First-principles data

DFT-PBE run on MoTa (Cmmm, orthorhombic), (1 0 0) surface plane, thickness t = 8.0 Å (remark: doubtful: it includes the strain energy of another functional's geometry) finished: surface energy = 3.16 J/m2
DFT-PBEsol run on B2 CoHf (Pm3̄m, cubic), (1 1 0) surface plane, thickness t = 11.1 Å finished: surface energy = 1.83 J/m2
PET-MAD-S 1.6 (machine-learned potential) run on HgSeTeZn (P3m1, trigonal), (112̄0) surface plane, thickness t = 12.9 Å finished: surface energy = 0.24 J/m2
DFT (LDA) run on Cd₃S₂Se₂Zn (Cm, monoclinic), (0 1 0) surface plane, thickness t = 6.3 Å (remark: doubtful: it includes the strain energy of another functional's geometry) finished: surface energy = 0.49 J/m2
MACE-MPA-0 (machine-learned potential) run on InCu3O2 (R-3m), (0001) surface, 13.0 Å film finished: surface energy = 0.06 J/m2
PBE+D3 run on AlAsGaN (R3m, rhombohedral), (112̄0) surface plane, thickness t = 7.1 Å (remark: doubtful: it includes the strain energy of another functional's geometry) finished: surface energy = 0.45 J/m2
DFT-r2SCAN run on trirutile CoO₆Ta₂, (0 0 1) surface plane, thickness t = 18.0 Å finished: surface energy = 2.42 J/m2
DFT-r2SCAN run on TiWO4 (P-421m), (001) surface, 11.6 Å film finished: surface energy = 1.70 J/m2
DFT-PBE run on HfZrO4 (Cmmm), (010) surface, 10.4 Å film finished: surface energy = 1.07 J/m2
PET-MAD-S 1.6 (machine-learned potential) run on CdIn (Cmmm, orthorhombic), (0 1 0) surface plane, thickness t = 11.8 Å finished: surface energy = 0.47 J/m2
DFT-r2SCAN run on AsIn₂P (R3m, rhombohedral), (112̄0) surface plane, thickness t = 10.6 Å (remark: doubtful: it includes the strain energy of another functional's geometry) finished: surface energy = 0.63 J/m2
BLYP run on GeHfO₄ (Cmmm, orthorhombic), (1 0 0) surface plane, thickness t = 13.2 Å (remark: doubtful: it includes the strain energy of another functional's geometry) finished: surface energy = 0.62 J/m2